Calculated properties

Crystal	Space group	Case	Functional	Mean outward relaxation of the nearest neighbours around the defect [Å]	max. displacement of host atoms [Å]
Hg2K	Imma	Vac_K⁰, cell size N_atoms = 24	r²SCAN	-0.044	0.128